Simulation summary

According to HSE06, fluorine replacing oxygen complexed with hafnium replacing lanthanum in hexagonal La2O3 (charge -1, spin 1/2, on the O site with 6 La at a mean 2.73 Å, about C1 symmetry, nucleus: F with 5 La at 2.59 to 2.95 Å and 2 O at 2.92 to 2.97 Å, part of the defect, 2.76 Å from the atom with the most spin) (remark: the cell is far too small for this state; in a test radical the isotropic part was over 25% off the all-electron value) has a ¹⁹F isotropic hfc constant of 6.51 MHz and an axial component b of the fluorine-19 hyperfine interaction (A∥ = a_iso + 2b) of 0.65 MHz.

At the HSE06 level, F on O's site next to Sr on Hf's site in HfO2 (space group Pca21) (charge 0, spin 1/2, on the O site with 3 Hf at a mean 2.10 Å, about C1 symmetry, nucleus: F with 2 Hf at 2.09 to 2.18 Å and 1 Sr at 2.44 Å, part of the defect, 3.4 Å from the atom with the most spin) (remark: this charge is never the stable one; the electron may be partly the host's own; in a test radical the isotropic part was over 25% off the all-electron value) shows a ¹⁹F isotropic hfc constant of -0.32 MHz and an axial component b of the fluorine-19 hyperfine interaction (A∥ = a_iso + 2b) of 1.28 MHz.

According to r2SCAN on HSE06 geometries, fluorine replacing nitrogen complexed with manganese replacing gallium in wurtzite GaN (charge +1, spin 5/2, about Cs symmetry, nucleus: F with 3 Ga at 2.14 to 2.22 Å and 1 Mn at 2.29 Å, part of the defect, 2.29 Å from the atom with the most spin) (remark: in a test radical the isotropic part was over 25% off the all-electron value) has a ¹⁹F isotropic hfc constant of 69.6 MHz and an axial component b of the fluorine-19 hyperfine interaction (A∥ = a_iso + 2b) of 9.19 MHz.

At the PBEsol on HSE06 geometries level, fluorine replacing oxygen complexed with yttrium replacing zirconium in HfZrO4 (space group Pc, #7) (polar orthorhombic phase, Hf and Zr in alternate (001) planes, charge -1, spin 1/2, on the O site with 1 Hf and 2 Zr at a mean 2.11 Å, about C1 symmetry, nucleus: F with 1 Zr at 2.19 Å, 1 Hf at 2.21 Å and 1 Y at 2.34 Å, part of the defect, 2.19 Å from the atom with the most spin) (remark: this charge is never the stable one; in a test radical the isotropic part was over 25% off the all-electron value) shows a ¹⁹F isotropic hfc constant of -5.19 MHz and an axial component b of the fluorine-19 hyperfine interaction (A∥ = a_iso + 2b) of 7.99 MHz.

At the DD-PBE0 on HSE06 geometries level, vanadium replacing silicon complexed with a fluorine interstitial defect in 4H-SiC (4H polytype, charge +1, spin 1/2, on the quasi-cubic site of Si, about C1 symmetry, nucleus: F with 1 C at 1.44 Å and 1 V at 1.85 Å, part of the defect, 1.85 Å from the atom with the most spin) shows a ¹⁹F isotropic hfc constant of 12.4 MHz, an axial component b of the fluorine-19 hyperfine interaction (A∥ = a_iso + 2b) of 12.8 MHz and a net unpaired spin inside the atomic Voronoi polyhedron of 0.018 electrons.

According to r2SCAN on HSE06 geometries, boron replacing silicon complexed with fluorine replacing oxygen in hafnon (HfSiO4) (charge +1, spin 1/2, about Cs symmetry, nucleus: F with 2 Hf at 2.10 to 2.23 Å, 1 B at 2.23 Å and 1 O at 2.39 Å, part of the defect, 2.42 Å from the atom with the most spin) (remark: in a test radical the isotropic part was over 25% off the all-electron value) has a ¹⁹F isotropic hfc constant of -19.0 MHz and an axial component b of the fluorine-19 hyperfine interaction (A∥ = a_iso + 2b) of -1.94 MHz.

According to HSE06, gallium replacing zirconium complexed with a fluorine interstitial defect in m-ZrO2 (charge -1, spin 1/2, about C1 symmetry, nucleus: F with 3 Zr at 2.15 to 2.68 Å and 3 O at 2.38 to 2.45 Å, part of the defect, 2.38 Å from the atom with the most spin) (remark: this charge is never the stable one; in a test radical the isotropic part was over 25% off the all-electron value) has a ¹⁹F isotropic hfc constant of -7.25 MHz and an axial component b of the fluorine-19 hyperfine interaction (A∥ = a_iso + 2b) of -2.96 MHz.

At the DD-PBE0 on HSE06 geometries level, fluorine replacing oxygen complexed with hafnium replacing aluminum in alpha-Al2O3 (space group R-3c, #167) (charge -1, spin 1/2, about C1 symmetry, nucleus: F with 1 Al at 1.76 Å and 1 Hf at 2.11 Å, part of the defect, 2.11 Å from the atom with the most spin) shows a ¹⁹F isotropic hfc constant of 81.2 MHz, an axial component b of the fluorine-19 hyperfine interaction (A∥ = a_iso + 2b) of 63.9 MHz and a net unpaired spin inside the atomic Voronoi polyhedron of 0.066 electrons.